ScVGe2 (Pmn21), (100) surface, 5.6 Å film by LDA (remark: doubtful: it includes the strain energy of another functional's geometry) -> surface energy 1.55 J m-2
(112̄0)-oriented CSi₃ surface (P3m1, trigonal), 10.1-Å-thick slab by Tersoff (force field) -> surface energy 0.79 J m-2
(100)-oriented ZrTiGe₂Si₂ surface (C2, monoclinic), 4.4-Å-thick slab by LDA (remark: doubtful: it includes the strain energy of another functional's geometry) -> surface energy 1.62 J m-2
(010)-oriented Sb₄Se₃Te₃ surface (C2/m, monoclinic), 8.3-Å-thick slab by TPSS (remark: doubtful: it includes the strain energy of another functional's geometry) -> surface energy 0.17 J m-2
indium nitride (InN), (101̄0) surface, 6.1-Å-thick slab by SevenNet-l3i5+D3(BJ) (machine-learned potential) -> surface energy 1.41 J m-2
(112̄0)-oriented La₂O₂Se surface (P3̄m1, trigonal), 6.1-Å-thick slab by PBE+D3(BJ) (remark: doubtful: it includes the strain energy of another functional's geometry) -> surface energy 1.11 J m-2
(112̄0)-oriented Ga₂AsBi surface (R3m, rhombohedral), 10.5-Å-thick slab by GGA-PBE (remark: doubtful: it includes the strain energy of another functional's geometry) -> surface energy 0.30 J m-2
titanium niobium silicide (TiNbSi₄) (Amm2, orthorhombic), (010) surface, 3.5-Å-thick slab by GGA-PBEsol -> surface energy 2.28 J m-2
MnFe₂Ni₃ intermetallic (Pmmm, orthorhombic), (110) surface, 6.1-Å-thick slab by MEAM (force field) -> surface energy 1.83 J m-2
In3AlGaN2As3 (Cm), (010) surface, 5.8 Å film by GGA-PBE -> surface energy 0.52 J m-2
zinc-blende GaP (F-43m), (110) surface, 7.8 Å film by revPBE (remark: doubtful: it includes the strain energy of another functional's geometry) -> surface energy 0.63 J m-2; vs experiment: surface energy = 1.9 J/m² (zinc-blende, (110) face)
(101̄0)-oriented hcp Co surface (P6₃/mmc, hexagonal), 10.8-Å-thick slab by GGA-PBE -> surface energy 2.27 J m-2; vs experiment: Co (β (HCP), P63/mmc): mean surface energy = 2.1 J/m²
(010)-oriented B27 TiSi surface, 5.5-Å-thick slab by LDA (remark: doubtful: it includes the strain energy of another functional's geometry) -> surface energy 2.26 J m-2
Ag (R-3m), (0001) surface, 14.6 Å film by SCC-DFTB (tight binding) -> surface energy 1.09 J m-2; vs experiment: Ag (Fm-3m): mean surface energy = 1.14 J/m² (crystal-vapor)
(001)-oriented orthorhombic LaRhO₃ surface, 5.4-Å-thick slab by PET-MAD-S 1.6 (machine-learned potential) -> surface energy 1.45 J m-2
AuBe intermetallic (P2₁3, cubic), (001) surface, 9.3-Å-thick slab by r²SCAN+D3(BJ)-ATM -> surface energy 1.37 J m-2